- diamond cubic Si, S_Si-As_Si complex, charge 0, Cs but nearly C3v symmetry: PBEsol at r2SCAN's lattice ⟨d(S–Si)⟩ (defect S, 3 neighbors, 64-site cell, 1 k-point) 2.296 Å